| Formula | Space group | Theory | Remark | Result |
|---|---|---|---|---|
| Ag2Mn2TaS6 | C2/m, No. 12 | DFT (r2SCAN) | has imaginary modes; may be too low, without LO-TO splitting | phonon cutoff frequency 376 cm^-1 |
| BaAl2Cl8 | P2/c | r2SCAN+rVV10 | without LO-TO splitting | highest optical phonon frequency at Γ 531 cm^-1 |